First-principles data

Within r²SCAN, orthorhombic ThSi (Cmcm) is found to have a density ρ of 8.84 g/cc, a decomposition energy ΔEd (compound minus competing phases) of 15 meV per atom, an E_coh of 6.01 eV/atom and an electronic density of states at the Fermi level N(EF) of 0.57 per eV per atom. When ThSi (Pnma) is measured, the density is 8.962 g/cm³ (X-ray).
Within r²SCAN+rVV10, monoclinic TiInMn2Te5 (P21/m) is found to have a calculated band gap Eg of 0.00 eV.